DD-PBE0 on HSE06 geometries predicts that the (Si_In + Oᵢ) complex in bixbyite indium sesquioxide [#206] (q = 0, S = 1/2, 6-fold coordinated In site with a mean O–In distance of 2.19 Å, approximate C1 symmetry) (remark: this charge is never the stable one) has a total spin-up minus spin-down population of the In atoms of -0.02 electrons, a total spin-up minus spin-down population of the O atoms of 1.01 electrons and a total spin-up minus spin-down population of the Si atoms of 0.01 electrons.
PBEsol on HSE06 geometries predicts that the Pᵢ defect in indium(III) phosphide (InP) (charge state +2, total spin 1/2, approximate point group C3v) (remark: this charge is never the stable one) has a total spin-up minus spin-down population of the In atoms of 0.17 electrons and a total spin-up minus spin-down population of the P atoms of 0.83 electrons.
PBEsol on HSE06 geometries gives In on Si's site next to a vacancy of Si in diamond cubic Si [Fd-3m] (charge -2, spin 1/2, about C2h symmetry) a total spin-up minus spin-down population of the In atoms of 0.01 electrons and a total spin-up minus spin-down population of the Si atoms of 0.99 electrons.
DD-PBE0 on HSE06 geometries gives the (In_Zn + V_Zn) complex in zinc(II) oxide (ZnO) (q = +1, S = 1, approx. Cs point group) a total spin-up minus spin-down population of the In atoms of 0.00 electrons, a total spin-up minus spin-down population of the O atoms of 1.96 electrons and a total spin-up minus spin-down population of the Zn atoms of 0.04 electrons.